Q: What does rev-vdW-DF2 give for ordered W0.5Mo0.5Se2 in Cmm2, No. 35?
A: The V/N is 20.9 Å³ per atom.

Task: estimate the TM result for BaPt3B in P4mm, No. 99.
Answer: V/N 17.1 Å³ per atom

Q: What does GGA-PBEsol give for TaWCo3Cu in R3m, No. 160?
A: The V/N is 12.1 Å³ per atom.

Q: What does HSE06 hybrid DFT give for UV2 in P6/mmm, No. 191?
A: The V/N is 16.3 Å³ per atom.

Task: estimate the r2SCAN meta-GGA result for Zn3Al2S5Se in R3, No. 146 (+3% biaxial strain in the (0001) plane).
Answer: V/N 22.1 Å³ per atom

Q: What does r2SCAN meta-GGA give for MoZn in I4/mmm, No. 139?
A: The V/N is 14.8 Å³ per atom.

Q: What does GGA-PBEsol give for La6HfSc2 in C2/m, No. 12 (C2/m order with 67% unlike pairs)?
A: The V/N is 29.6 Å³ per atom.

Q: What does r2SCAN meta-GGA give for ordered Ta0.5Nb0.5Mo4 in P4/m, No. 83 (-0.5% biaxial strain in the (100) plane)?
A: The V/N is 16.0 Å³ per atom.